According to HSE12, FeBiO4 in Cmmm has a net magnetic moment μ of 0.83 μ_B/atom.

At the PBEsol level, the (1 0 0) MnVSb2O8 surface in Cmmm (9.7 Å slab) shows a net magnetic moment μ of 0.28 μ_B/atom.

At the r2SCAN level, the (11-20) Co4Pd surface in R-3m (5.1 Å slab) shows a net magnetic moment μ of 1.61 μ_B/atom.

At the PBEsol level, the (11-20) hexagonal Gd2O2S surface (5.7 Å slab) shows a net magnetic moment μ of 2.80 μ_B/atom.

At the HSE06 level, CoPtCu3 in Cm shows a net magnetic moment μ of 0.43 μ_B/atom.

At the r2SCAN level, V3S4 in C2/m (remark: not the ground state) shows a net magnetic moment μ of 0.28 μ_B/atom.

According to r2SCAN, the (10-11) NaMnCl3 surface in R-3 (21.6 Å slab) has a net magnetic moment μ of 1.00 μ_B/atom.

According to PBEsol, a (0001) film of MnIr2Al4 (about 13 Å thick (on the ordered crystal's own axes), with Sn for the outermost Al) has a net magnetic moment μ of 0.41 μ_B/atom.

According to HSE06, the (11-20) NiRhF6 surface in P312 (9.5 Å slab) has a net magnetic moment μ of 0.38 μ_B/atom.

At the PBEsol level, CrRh3 in P63/mmc (remark: doubtful) shows a net magnetic moment μ of 0.11 μ_B/atom.

At the HSE06 level, the (100) surface of Sr2CuGe2O7 in P-421m (4.1 Å film) shows a net magnetic moment μ of 0.08 μ_B/atom.

At the r2SCAN level, the (1 0 0) Co2PdSi2 surface in P4/mbm (6.6 Å slab) shows a net magnetic moment μ of 0.25 μ_B/atom.

According to r2SCAN, a (001) film of FeNi2 (approximately 9 Å thick, with Mn on the outermost Fe sites) has a net magnetic moment μ of 1.61 μ_B/atom.

According to LDA+SOC, the (0 0 1) VO surface in P4/nmm (4.5 Å slab) has a net magnetic moment μ of 0.00 μ_B/atom.

At the rVV10 level, a sheet of MnPtSe4 in C2/m (2 layers) (remark: not the ground state) shows a net magnetic moment μ of 0.48 μ_B/atom.

According to r2SCAN, NpIr2Si2 in P4/nmm (remark: not the ground state) has a net magnetic moment μ of 0.71 μ_B/atom.